Simulation summary

MACE-MPA-0 (machine-learned potential) run on HfGeSi2O8 (I-4m2, #119) (remark: without LO-TO splitting) finished: highest-frequency Γ mode without LO–TO splitting = 1053 cm-1